Calculated properties

| Compound | System | Functional | Remark | Result |
|---|---|---|---|---|
| initially clean MgO(100) in which O is replaced by 2 F, 5.7 per square nanometre | recoil ejection of F from the surface, 1.41 nm² slab at 0 K, outermost F with 3 bonds to substrate Mg, launched at 10.26 eV along the outward normal, single run | r2SCAN molecular dynamics | the fragment may still share charge with the slab where its flight was stopped | restoring force on the fluorine atom at t = 5.31 fs 1.18 eV/Å; restoring force on the fluorine atom at t = 10.78 fs 2.22 eV/Å; restoring force on the fluorine atom at t = 15.6 fs 2.53 eV/Å; restoring force on the fluorine atom at t = 21.82 fs 2.54 eV/Å; restoring force on the fluorine atom at t = 28.63 fs 2.15 eV/Å; restoring force on the fluorine atom at t = 34.81 fs 1.86 eV/Å |
| initially bare Ge(100), with buckled dimers (p(2×2)), then modified (added F: 3.1 per nm²) | recoil ejection of F from the surface, kick along the outward normal to the F atom, which has 1 F-Ge bond to the surface and is outermost, 1.28 nm² cell at 0 K, one trajectory after a recoil of 5.156 eV | r2SCAN molecular dynamics | - | restoring force on the fluorine atom at t = 7.82 fs 3.28 eV/Å; restoring force on the fluorine atom at t = 17.45 fs 2.40 eV/Å; restoring force on the fluorine atom at t = 29.91 fs 1.17 eV/Å; restoring force on the fluorine atom at t = 42.61 fs 0.62 eV/Å; restoring force on the fluorine atom at t = 60.23 fs 0.27 eV/Å |
| non-crystalline HfO<sub>2</sub> bearing 6.7 OH nm⁻², then with F in place of OH at 3.3 nm⁻² | recoil ejection of F from the surface, one trajectory with 9.932 eV imparted along the outward normal to F lying 1.93 Å below the uppermost atom and held to the surface by 2 F-Hf bonds, 1.19 nm² surface cell at 0 K | r2SCAN molecular dynamics | the fragment may still share charge with the slab where its flight was stopped; a learned potential made the glass | restoring force on the fluorine atom at t = 48.13 fs 0.76 eV/Å; restoring force on the fluorine atom at t = 58.63 fs 0.56 eV/Å; restoring force on the fluorine atom at t = 69.13 fs 0.34 eV/Å |
| fluorinated α-phase Al<sub>2</sub>O<sub>3</sub>(0001), 5.1 terminal and 5.1 bridging fluorine atoms per square nanometre | recoil ejection of F from the surface, one trajectory with 14.99 eV imparted along the outward normal to F lying 2.33 Å below the uppermost atom and held to the surface by 3 F-Al bonds, 1.37 nm² surface cell at 0 K | r2SCAN molecular dynamics | - | restoring force on the fluorine atom at t = 4.41 fs 3.09 eV/Å; restoring force on the fluorine atom at t = 9.07 fs 5.77 eV/Å; restoring force on the fluorine atom at t = 13.39 fs 6.99 eV/Å; restoring force on the fluorine atom at t = 19.45 fs 4.62 eV/Å; restoring force on the fluorine atom at t = 26.44 fs 2.97 eV/Å; restoring force on the fluorine atom at t = 35.99 fs 1.88 eV/Å |